{"formula": "thermal-mode ALD Ru on Ru(10-11) (precursor: Ru(Me-amd)2(CO)2, co-reactant: O2)", "case": "doses: 10 Pa for 2 s then 100 Pa for 10 s, with 5 s purges, Me-amd: N,N'-dimethylacetamidinate", "xc": "a mean-field microkinetic model on optB88-vdW//rev-vdW-DF2 (worse than guessing on published processes)", "remark": "this model missed its lab check; the precursor already loosens a ligand as it lands; the model has no sink for the precursor's carbon, so any that stays limits growth; saturation is unsure, as dense layers rebuild the surface; self-limited growth", "net Ru growth per cycle at 300 °C [atoms/nm²]": 5.5, "net Ru growth per cycle at 400 °C [atoms/nm²]": 5.6}